DFT results

At the transition-state theory with Eckart tunneling on ωB97M-V//ωB97X-D3(BJ) level, the reaction of BH(CH3)2 with H2 to form BH2CH3 and CH4 in the gas phase (remark: this method missed its lab check on rates) shows a log10 of the reaction probability per collision (100 °C, high-pressure limit) of -17.9, a log10 of the reaction probability per collision (200 °C, high-pressure limit) of -15.0, a log10 of the reaction probability per collision (300 °C, high-pressure limit) of -13.1 and a log10 of the reaction probability per collision (400 °C, high-pressure limit) of -11.7.